We ran GFN1-xTB (tight binding) on NiCo2Si6 (No. 164) (-1% biaxial strain in the (0001) plane) and found that its strain energy is 1.899 meV atom⁻¹ and its mean in-plane stress (negative in compression) is -2.373 GPa.
We ran GGA-PBE on Ti2SrBaO6 (No. 225) (+1.6% uniaxial strain along [001]) and found that its strain energy is 2.263 meV atom⁻¹ and its uniaxial tensile stress (negative in compression) is 3.584 GPa.
When Fe2CoNiB2 (Pma2) (+1.5% biaxial strain in the (001) plane, other dimensions held) is calculated with GGA-PBEsol (remark: doubtful), the strain energy is 5.947 meV atom⁻¹.
When ordered KCl0.5Br0.5 (No. 166) (-1% biaxial strain in the (0001) plane) is calculated with r2SCAN+rVV10, the strain energy is 0.609 meV atom⁻¹ and the mean in-plane stress (negative in compression) is -0.252 GPa.
When ZrRuN2 (R-3m) (+1.2% shear strain between [0001] and [1-100]) is calculated with BLYP, the strain energy is 0.844 meV atom⁻¹ and the shear stress is 1.986 GPa.
When M'-TaYO4 (No. 13) (-3% biaxial strain in the (100) plane) is calculated with MACE-MPA-0 (machine-learned potential), the strain energy is 18.22 meV atom⁻¹ and the mean in-plane stress (negative in compression) is -8.042 GPa.
When Ag6MgCl8 (No. 225) (+0.8% biaxial strain in the (110) plane) is calculated with PET-OMAD-S (machine-learned potential), the strain energy is 0.346 meV atom⁻¹ and the mean in-plane stress (negative in compression) is 0.322 GPa.
We ran GFN1-xTB (tight binding) on NiCo3Si8 (No. 65) (+1.6% biaxial strain in the (001) plane) and found that its strain energy is 4.106 meV atom⁻¹ and its mean in-plane stress (negative in compression) is 2.642 GPa.